{"compound": "Ni2Co2W3NbGe4", "space_group": "Pm, no. 6", "method": "rMS-RPBEl", "remark": "doubtful: it includes the strain energy of another functional's geometry", "ΔE_mix vs. Pm NbW3Ni4Ge4 and Pm NbW3Co4Ge4 [meV atom⁻¹]": 12.14}